At the HSE06 on r2SCAN geometries level, an O atom (bonded to 3 In and 1 Zn; 3.09 Å from the defect) at an O vacancy with one H 2.9 Å away (charge -1; as H on metal; the missing O was bonded to 2 In, 1 Ga and 1 Zn; the metals nearest to the vacant site are Ga at 1.4 Å, In at 2.0 Å, In at 2.2 Å, Zn at 2.4 Å and Ga at 3.2 Å) in amorphous 3:1:1 indium-gallium-zinc oxide (remark: such values missed their lab check; a learned potential made the glass; the structure isn't a minimum in HSE06; it may ionize in a larger cell; metals trap two of the electrons, and in HSE06 such forms are almost never as stable as charge +1) shows a quadrupole coupling C_Q of ¹⁷O of -2.40 MHz.
According to r2SCAN + T-matrix, B at the In position in ZB indium arsenide (neutral) (remark: not checked against measurements; the host's gap nearly or wholly closes in this functional) has a lowest resonant phonon-scattering frequency (sharp or broad, from the scattering phase shifts) of 2.7 THz.
At the optB86b-vdW on r2SCAN geometries level, Ca at the Ti position in pentatitanium trisilicide (P63/mcm) (the lowest of the inequivalent sites, rich limits set by the pure elements or spontaneous vacancies, ignoring other compounds) (remark: not checked against measurements) shows a solution energy (Ti-rich, Ca from bulk Ca) of 1.81 eV and a solution energy (Si-rich, Ca from bulk Ca) of 0.57 eV.
According to DFT-HSE06, a Si vacancy with 3 added H atoms near the Si4O5N2/Si(001) interface (3.4 Å into the Si from interface 1) (remark: one site in one model; this method missed its lab check) has a transition level above valence band of Si (+1/0) of 0.11 eV and a transition level above valence band of Si (0/-1) of 0.92 eV.
At the DFT-HSE06 level, vanadium at the Zn position in zinc-blende ZnTe shows a distance from the V atom to its nearest neighbour, Te (charge +1) of 2.63 Å, a displacement of the V atom from the lattice site (charge +1) of 0.08 Å, a distance from the V atom to its nearest neighbour, Te (charge 0) of 2.69 Å, a displacement of the V atom from the lattice site (charge 0) of 0.13 Å, a distance from the V atom to its nearest neighbour, Te (charge -1) of 2.67 Å and a displacement of the V atom from the lattice site (charge -1) of 0.10 Å.
According to DFT-HSE06, Rh on Hf's site in monoclinic HfO2 (P21/c) (charge -2, spin 1/2, about C1 symmetry, nucleus: O with 3 Hf at 2.07 to 2.12 Å, 2.81 Å from the atom with the most spin) has an isotropic ¹⁷O hyperfine coupling a of -3.45 MHz, an axial ¹⁷O hyperfine coupling b (A∥ = a + 2b) of -1.08 MHz, a quadrupole coupling eQVzz/h of ¹⁷O of 2.31 MHz, a field-gradient asymmetry η of 0.36, a net spin on the atom (in its Voronoi cell) of 0.006 electrons and a net p spin on the atom (in its PAW sphere) of 0.003 electrons.
According to PBEsol on r2SCAN+rVV10 geometries, a free-standing Hf0.5Zr0.5O2 slab (parent phase: monoclinic P21/c, orientation: (-111), cation layers: 6) (Hf and Zr in alternate planes, bare, doped with 1 Mg for Hf and 1 O vacancy per 44 Å² cell, dopants in the outermost cation layer) (remark: the same calculation in r2SCAN+rVV10 missed its lab check) has a segregation energy from the film's middle (negative if favorable) of -1.625 eV per Mg.
According to RPBE//rev-vdW-DF2, the SiH3CH3* → SiH2CH3* + H* elementary reaction on Si-terminated PtSi ((011) facet, axes b < a < c) with an F precoverage of 5.1 per nm² (1.58 nm² cell) has a reverse activation barrier from the separately adsorbed products of 0.24 eV.
At the HSE06 on r2SCAN+rVV10 geometries level, a CaTiO3-based perovskite alloy with 1 Na on the Ca sublattice and 1 Ta on the Ti sublattice per 8 formula units (one quasi-random cell, stress-free) (remark: not checked against measurements; the perovskite cell's tilts and polarity may come from its cation order) shows an energy relative to 0.875 perovskite CaTiO3 + 0.125 perovskite NaTaO3 of 21.0 meV per formula unit.
At the HSE06-D3(BJ)//r2SCAN+rVV10 with a CCSD(T) cluster correction level, the etch step (*O)3SiF + HBr(g) → (*O)2SiBrF + *OH (HBr breaking the Si-O back bond) on a-SiO2 surface with OH coverage of 4.1 nm⁻² (at the Si that starts bonded to F at 1.58, O at 1.60, O at 1.61 and O at 1.63 Å, whose 1.63 Å bond breaks, 1.45 nm² cell) (remark: not checked against measurements; one patch of a glass that a learned potential made; one site of one small amorphous model; the reference surface relaxed to a lower form; the surface is metastable, as it has a lower form) shows an adsorption energy before reaction (negative if bound) of -0.32 eV and a reaction energy (from the separated reactants to the product) of -0.53 eV.
According to TASK on r2SCAN+rVV10 geometries, sulfur-doped 2H-MoSe2 (P63/mmc) at a doping concentration of 2.0×10²¹ cm⁻³ (6.25% of Se sites) (bulk layered crystal, periodic array of neutral dopants, at the undoped r2SCAN+rVV10 lattice, no spin-orbit coupling) (remark: not checked against measurements) has a calculated band gap of the undoped host of 1.223 eV.
At the DFT-r2SCAN level, an O atom (neighbours Ga at 1.87 Å (which has 5 O), Zn at 1.93 Å (4 O), Zn at 2.00 Å (3 O); 3.2 Å from the defect) at an O vacancy (charge 0; the missing O was bonded to 1 Ga and 3 Zn; nearest metals Zn at 1.6 Å, Zn at 1.6 Å, Zn at 1.9 Å, Ga at 2.2 Å and Ga at 3.2 Å) in amorphous Ga-Zn oxide (Ga:Zn = 1:1) (remark: not checked against measurements; a learned potential made the glass; with the core hole its sign may differ) shows an initial-state O 1s binding-energy shift (relative to its element's mean in the defect-free film) of -0.22 eV and an initial-state O 1s binding-energy shift (relative to the same atom without the defect) of -0.38 eV.
According to ωB97M-V//ωB97X-D3(BJ), the abstraction Pt(CH3)2(CO)2(g) + OH(g) → Pt(CH2)(CH3)(CO)2(g) + H2O(g) (remark: this method missed its lab check on activation energies) has an activation enthalpy at 298 K (from separated reactants, doublet path) of -4.6 kJ/mol.
According to HSE06 ΔSCF, a Hf atom (bonded to 1 H at 1.90 Å and 5 O at 2.04 to 2.16 Å; bonded to the added H; 1.5 Å into the amorphous HfO2 from the interface) at an O vacancy with added H (charge +1; 0.5 Å into the amorphous HfO2 from the interface) in a stack of non-crystalline HfO2 layer over a non-crystalline Al2O3 underlayer (remark: atoms' shifts narrowly missed their lab check; one small model of the interface; includes a wider rearrangement of the stack; atoms move off their sites; the frozen core made Hf's shifts 21% too large in test molecules) has a core-level Hf 4f binding-energy shift (relative to the same atom without the defect) of -0.13 eV.
According to DD-RSH-CAM, Ta in an interstitial position in boron nitride (F-43m) (remark: a lower state may be missing; not converged with the cell's size; spin-orbit coupling matters here, and is left out; less sure for a partly filled d or f shell; the guest may have taken a host atom's site; this method missed its lab check) has a transition level above valence band (+1/0) of 4.04 eV, a transition level below conduction band (+1/0) of 2.50 eV, a transition level above valence band (0/-1) of 5.87 eV and a transition level below conduction band (0/-1) of 0.67 eV.
According to HSE06 at r2SCAN's lattice, H in an interstitial position paired with Y at the Zr position in zircon (ZrSiO4) (charge 0, C1 symmetry, local vibrational mode: the 2nd highest of 4, a bend or wag of H across its bond to O) (remark: the structure may be metastable in r2SCAN) has a harmonic wavenumber of 1259 cm-1.
According to DFT-r2SCAN, an O atom (bonded to 2 In and 1 Ga; 3.63 Å from the defect) at an O vacancy holding two H (charge 0; as two H on metals; the missing O was bonded to 3 In and 1 Ga; nearest metals Ga at 2.1 Å, In at 2.2 Å, In at 2.2 Å, In at 2.3 Å and In at 3.6 Å) in In-Ga-O in the amorphous phase (In:Ga at. ratio 3:1) (remark: not checked against measurements; a learned potential made the glass; with the core hole its sign may differ) has an initial-state O 1s binding-energy shift (relative to its element's mean in the defect-free film) of -0.11 eV and an initial-state O 1s binding-energy shift (relative to the same atom without the defect) of 0.00 eV.
At the RPBE//rev-vdW-DF2 level, SiH2I2* dissociation to SiHI2* + H* on the (112) face of Si-terminated tetragonal MoSi2 carrying 4.0 N(CH3)2 per nm² (1.24 nm² cell) (remark: not checked against measurements; the surface itself rearranges) shows a reaction energy (each species adsorbed separately) of 1.18 eV.
At the PBEsol on HSE06 geometries level, Hf at the La position paired with Hf at the La position in hexagonal lanthanum oxide (P-3m1) (charge -1, spin 1/2, about C1 symmetry, nucleus: O with 4 La at 2.31 to 2.57 Å, part of the defect, 5.09 Å from the atom with the most spin) (remark: this charge is never the stable one; the cell is far too small for this state) shows an isotropic ¹⁷O hyperfine coupling a of -2.43 MHz, an axial ¹⁷O hyperfine coupling b (A∥ = a + 2b) of -0.11 MHz, a quadrupole coupling eQVzz/h of ¹⁷O of -1.08 MHz and a net spin on the atom (in its Voronoi cell) of 0.003 electrons.
At the HSE06-D3(BJ)//r2SCAN+rVV10 level, the etch step (*N)2(*NH)Si(CF3) + HF(g) + H2O(g) → (*N)2SiF(CF3) + *NH2 + H2O(g) (HF breaking the Si-N back bond (to *NH), with H2O as the proton's relay) on β-Si3N4(0001) with 6.0 NH2 and 6.0 NH per nm² (1.50 nm² cell) (remark: not checked against measurements; the path runs on past a lower adduct) shows a reaction energy (from the separated reactants to the separated products) of 1.34 eV, a reaction energy (from the separated reactants to the adsorbed products, before desorption) of 0.97 eV and a desorption energy of the gaseous product of 0.37 eV.
At the r2SCAN-D4//ωB97X-D3(BJ) level, the gas-phase dissociative electron attachment e⁻ + Mn(OH)(Me-amd) → Mn(Me-amd) + OH⁻ (Me-amd: N,N'-dimethylacetamidinato) (remark: not checked against measurements) shows a thermochemical threshold energy at 0 K of 2.69 eV.
According to DFT-r2SCAN, cobalt aluminide (Pm-3m) (under a constant hydrostatic pressure of 8 GPa, in shear on (110) along [001], other stresses relaxed, stress and strain counted from the hydrostatic state) (remark: run without spin, though a magnetic state lies lower at the highest stress) has a distance between the Co-Al neighbours that the load stretches most (at 17.5% shear strain) of 2.671 Å, a distance between the Co-Al neighbours that the load stretches most (at 21% shear strain) of 2.731 Å, a distance between the Co-Al neighbours that the load stretches most (at 24.5% shear strain) of 2.794 Å, a distance between the Co-Al neighbours that the load stretches most (at 28% shear strain) of 2.857 Å, a distance between the Co-Al neighbours that the load stretches most (at 31.5% shear strain) of 2.920 Å and a distance between the Co-Al neighbours that the load stretches most (at 35% shear strain) of 2.982 Å.
According to RPBE on r2SCAN geometries, one impact of a neutral 25 eV Ar atom on OH-passivated Si(111) surface with every top Si atom bonded to one OH (incident along the normal, aimed at a point 0.1 Å from the highest Si atom, on a line that passes 0.70 Å from H 2.1 Å above the top and 0.18 Å from O 1.7 Å above the top, slab at 0 K, at the moment of the greatest force on the projectile) (remark: not checked against measurements; one trajectory, not a mean) has a potential energy (relative to the slab at rest and the projectile far away) of 11.27 eV.
At the LAK on r2SCAN geometries level, an O atom (bonded to 3 In and 1 Zn at 2.02 to 2.38 Å) in amorphous In-Zn oxide (In:Zn = 2:1) (defect-free, quenched sample 7) (remark: such values missed their lab check; a learned potential made the glass) shows a quadrupole coupling C_Q of ¹⁷O of 4.02 MHz.